At the r2SCAN level, a neutral Sr-site vacancy in orthorhombic SrCa$_2$WN$_4$ (Pmn2$_1$) (supercell size: 32 atoms, reference: pure elements) shows a defect formation enthalpy ΔH$_f$ of 6.33 eV.

According to WC, Fe on the Ga site in rhombohedral InGaZnO$_4$ (R3m) (1 of 7 replaced) has a total spin magnetic moment of the cell of 5 μ_B and a largest local magnetic moment (spin contribution) of 3.991 μ_B.

According to MS0, a neutral Al vacancy (4-fold site) in Sr2Pt4CuAl3 (P-4m2) (30-atom cell, from the pure elements) (remark: doubtful: it includes the strain energy of another functional's geometry) has a defect formation enthalpy ΔH$_f$ of 2.24 eV.

At the PET-MAD-S 1.6 (machine-learned potential) level, tetragonal Zr$_4$PdAu (P4/mmm) shows a formation enthalpy of -0.47 eV/atom.

At the LDA level, rock-salt ScAs(0 0 1) (Fm$\bar{3}$m) (film 10.8 angstroms in thickness) shows a mean density of states in a window of roughly ±0.2 eV centred on E$_F$ of 0.128 states/eV per atom.

At the SevenNet-0 (machine-learned potential) level, a neutral N vacancy (site 3 of 3) in InGa6N7 (R3) (28-atom cell, from the pure elements) shows a defect formation enthalpy ΔH$_f$ of 4.00 eV.

According to PBEsol, orthorhombic SiC(0 1 0) (Amm2) (film 15.7 angstroms in thickness) (remark: doubtful) has an E$_{vac}$ − E$_F$ of 4.36 eV. Experiment gives SiC (phase not stated) a work function of 3.5 eV (thermionic emission).

At the GFN1-xTB (tight binding) level, monoclinic GaAl$_3$As$_2$PBi (Cm) shows a volume per atom of 25.4 Å^3/atom.

According to PBEsol, monoclinic CaIrO$_4$(0 1 0) (P2$_1$/c) (film 5.1 angstroms in thickness) has a surface energy σ of 0.96 J m⁻².

According to BLYP, Y on the Sr site in tetragonal BaSr$_2$AlO$_4$F (I4/mcm) (1 of 8 replaced) has a total spin magnetic moment of the cell of 1 μ_B and a largest local magnetic moment (spin contribution) of 0.495 μ_B.

According to HISS, tetragonal Y$_4$Ag$_3$Zn(1 1 0) (P4/mmm) (film 5.0 angstroms in thickness) has a calculated E$_{gap}$ of 0.00 eV.

At the SevenNet-l3i5 (machine-learned potential) level, the (11-20) surface of TiVC2 (P63/mmc) (6.0 Å film) shows a surface energy σ of 2.45 J m⁻².